Compound & Symmetry & Functional & Crystal density [g/cm³] & Average nearest-neighbour interatomic distance [Å] & Lattice parameter a [Å] & b-axis length [Å] & c-axis length [Å] & β angle of the conventional unit cell [°] \\
\hline
Sn$_{4}$Sb$_{3}$AsS$_{2}$Te$_{8}$ & Cm & rev-vdW-DF2 & 6.124 & 2.979 & 34.94 & 4.280 & 7.421 & 102.2 \\